Computed values

## Cl⁺ elimination from CoCl(NH2)⁺ in vacuum to yield Co(NH2)
ωB97M-V//ωB97X-D3(BJ) results
remark: not checked against measurements; a ground state's spin is unsure; spin-contaminated
dissociation energy at 0 K: 8.16 eV

## gas-phase dissociation GeCl3(NEtMe)⁺ → GeCl2(NEtMe) + Cl⁺
ωB97M-V//ωB97X-D3(BJ) results
remark: not checked against measurements; the ion is at best metastable
dissociation energy at 0 K: 8.43 eV

## gas-phase dissociation InMe(iBu)⁻ → In(iBu)⁻ + CH3
ωB97M-V//ωB97X-D3(BJ) results
remark: not checked against measurements
dissociation energy at 0 K: 2.29 eV

## gas-phase dissociation Hf(NMe2)2(OiPr)⁺ → Hf(NMe2)(OiPr) + NMe2⁺
ωB97M-V//ωB97X-D3(BJ) results
remark: not checked against measurements; a ground state's spin is unsure; the ion is taken intact, though it has a lower isomer
dissociation energy at 0 K: 7.08 eV

## gas-phase dissociation Sb(SiMe3)⁺ (rearranged) → Sb⁺ + SiMe3
ωB97M-V//ωB97X-D3(BJ) results
remark: not checked against measurements; an atom's spin-orbit lowering may be too small
dissociation energy at 0 K: 3.37 eV

## I⁺ elimination from NH2I⁺ in vacuum to yield NH2
ωB97M-V//ωB97X-D3(BJ) results
remark: not checked against measurements
dissociation energy at 0 K: 3.18 eV

## gas-phase dissociation GaMe(iBu)⁺ → GaMe + iBu⁺ (rearranged)
ωB97M-V//ωB97X-D3(BJ) results
remark: not checked against measurements
dissociation energy at 0 K: 1.97 eV

## gas-phase dissociation GaMe2(NH2)⁻ → GaMe(NH2) + CH3⁻
ωB97M-V//ωB97X-D3(BJ) results
remark: not checked against measurements; the ion is at best metastable
dissociation energy at 0 K: 2.89 eV

## gas-phase dissociation Al(CH2SiMe3)Cl2⁺ (rearranged) → Al(CH2SiMe3)Cl⁺ (rearranged) + Cl
ωB97M-V//ωB97X-D3(BJ) results
remark: not checked against measurements
dissociation energy at 0 K: 2.28 eV

## O⁺ elimination from SOCl2⁺ in vacuum to yield SCl2
ωB97M-V//ωB97X-D3(BJ) results
remark: not checked against measurements
dissociation energy at 0 K: 7.38 eV

## gas-phase dissociation GeH2(NMe2)2⁺ → GeH(NMe2)2⁺ + H
ωB97M-V//ωB97X-D3(BJ) results
remark: not checked against measurements
dissociation energy at 0 K: 1.83 eV

## dissociation of IrClBr2⁻ into IrBr2⁻ and Cl in the gas phase
ωB97M-V//ωB97X-D3(BJ) results
remark: not checked against measurements; a ground state's spin is unsure
dissociation energy at 0 K: 2.79 eV

## gas-phase dissociation tBuSH⁻ (in loosely held pieces) → CH3C(CH2)(CH3)SH⁻ (as loosely held pieces) + H, parent molecule: tert-butanethiol
ωB97M-V//ωB97X-D3(BJ) results
remark: not checked against measurements; the ion is at best metastable
dissociation energy at 0 K: 1.50 eV

## the gas-phase dissociation SrCp⁻ → Sr + Cp⁻
ωB97M-V//ωB97X-D3(BJ) results
remark: not checked against measurements
dissociation energy at 0 K: 1.89 eV

## gas-phase dissociation Bi(vinyl)⁺ → Bi + C2H3⁺
ωB97M-V//ωB97X-D3(BJ) results
remark: not checked against measurements
dissociation energy at 0 K: 3.21 eV

## formation of ZrH2⁺ by gas-phase elimination of atomic O from the rearranged molecular ion Zr(O)H2⁺
ωB97M-V//ωB97X-D3(BJ) results
remark: not checked against measurements
dissociation energy at 0 K: 7.37 eV

## removal of one neutral NH3 fragment from the free Ru(CO)3(NH3)⁻ ion to leave Ru(CO)3⁻
ωB97M-V//ωB97X-D3(BJ) results
remark: not checked against measurements
dissociation energy at 0 K: 0.32 eV

## the gas-phase dissociation Ir(O2CH)3⁺ → Ir(O2CH)2 + O2CH⁺ (rearranged)
ωB97M-V//ωB97X-D3(BJ) results
remark: not checked against measurements
dissociation energy at 0 K: 2.03 eV

## gas-phase dissociation AlCl3(py)⁺ → AlCl3 + pyridine⁺, py: pyridine
ωB97M-V//ωB97X-D3(BJ) results
remark: not checked against measurements
dissociation energy at 0 K: 1.08 eV

## gas-phase cleavage of the parent ion SiFCl2Br⁺ into the fragment ion SiFClBr⁺ and atomic Cl
ωB97M-V//ωB97X-D3(BJ) results
remark: not checked against measurements
dissociation energy at 0 K: 1.73 eV

## dissociation of Rh(NH2)2⁺ into Rh(NH2) and NH2⁺ in the gas phase
ωB97M-V//ωB97X-D3(BJ) results
remark: not checked against measurements; a ground state's spin is unsure; spin-contaminated
dissociation energy at 0 K: 6.09 eV

## the gas-phase dissociation SiCl(OEt)⁻ → SiCl + OEt⁻
ωB97M-V//ωB97X-D3(BJ) results
remark: not checked against measurements
dissociation energy at 0 K: 3.59 eV

## gas-phase dissociation Fe(acac)⁺ → Fe + acac⁺ (rearranged), acac: acetylacetonato
ωB97M-V//ωB97X-D3(BJ) results
remark: not checked against measurements
dissociation energy at 0 K: 5.43 eV

## gas-phase dissociation CoOBr2⁺ (rearranged) → CoOBr⁺ (rearranged) + Br
ωB97M-V//ωB97X-D3(BJ) results
remark: not checked against measurements; unsure, as CCSD(T) disagrees
dissociation energy at 0 K: 1.93 eV